Pb substituting for Sc (site 1 of 3) in Sc3MnS6 in R3, no. 146 (sublattice concentration 1/9) was studied in PBEsol+DMFT, where its largest lasting moment of a d shell in the paramagnet equals 4.361 μB and its largest instantaneous moment of a d shell equals 4.421 μB.